Task: estimate the DFT (PBEsol) result for InNi4 (space group Immm) (spins ferromagnetic).
Answer: E_form 0.01 eV atom⁻¹

Q: What does DFT (PBEsol) give for WGe4C5 (space group R3m)?
A: The E_form is 0.47 eV atom⁻¹.

Q: What does RPA@r2SCAN give for SnMoS2Se2 (space group P-3m1) (remark: doubtful: it includes the strain energy of another functional's geometry)?
A: The E_form is -0.50 eV atom⁻¹.

Q: What does rev-vdW-DF2 give for Bi2STe2 (space group Cm)?
A: The E_form is -0.22 eV atom⁻¹.